DFT results

We ran r2SCAN+rVV10 on an unsupported (001) nanosheet comprising 6 cationic layers of orthorhombic Pca21-HfO2 (clean slab at -3% equibiaxial strain, polar axis along [001], surfaces named for the initial (as-cut) polarization direction) (remark: not checked against measurements; the film left that phase as it relaxed, and what it became depends on the search; the k-mesh can miss a band edge) and found that its ionization energy I at the face with positive polarization charge is 7.77 eV, its ionisation energy at the polarisation's negative face is 7.78 eV, its electron affinity of the positive polar surface is 3.41 eV, its EA (negative polar face) is 3.43 eV and its calculated band-gap energy (counting any surface states) is 4.36 eV.

When a free-standing (110) film of 8 cation layers cut from monoclinic (P21/c) ZrO2 (with 3 H2O taken up on each face per 39 Å² cell) is calculated with r2SCAN+rVV10 (remark: the same calculation in HSE06 missed its lab check; sensitive to the arrangement of H; the k-mesh can miss a band edge), the bulk-referenced ionization potential (average of the two surfaces) is 6.24 eV.

We ran HSE06 on r2SCAN+rVV10 geometries on a free-standing (001) film of 6 cation layers cut from polar orthorhombic (Pca21) Hf0.5Zr0.5O2 (polar axis c, Hf and Zr in alternate planes, with 2 × (O replaced by 2 F) on each face per 26 Å² cell, faces named by its polarization as cut) (remark: not checked against measurements; the film left that phase as it relaxed, and what it became depends on the search; the k-mesh can miss a band edge) and found that its ionization energy I at the face with positive polarization charge is 8.57 eV, its ionisation energy at the polarisation's negative face is 8.57 eV, its electron affinity of the positive polar surface is 3.02 eV, its EA (negative polar face) is 3.02 eV and its calculated band-gap energy (counting any surface states) is 5.55 eV.

We ran one-shot HSE06 on r2SCAN+rVV10 orbitals and geometries on a free-standing (10-10) film of 6 cation layers cut from wurtzite (P63mc) ZnO (2×1 cell, with 1 NH3 taken up on each face per 34 Å² cell) (remark: not checked against measurements; sensitive to the arrangement of H; the k-mesh can miss a band edge) and found that its ionization energy (IE) on the side with the higher vacuum energy is 5.00 eV, its ionization energy of the surface with the lower vacuum level is 4.97 eV, its electron affinity (EA) at the higher-vacuum-level face is 2.35 eV, its electron affinity Eea of the termination with the lower vacuum energy is 2.32 eV and its calculated band-gap energy (counting any surface states) is 2.65 eV.

When free-standing TiO2 in the rutile structure (P42/mnm, (110) slab, thickness = 4 cation layers) (uncapped, lattice free to relax in plane, pre-relaxation areas) is calculated with HSE06 on r2SCAN+rVV10 geometries (remark: this method missed its lab check; the k-mesh can miss a band edge), the bulk-referenced ionization potential (average of the two surfaces) is 8.20 eV.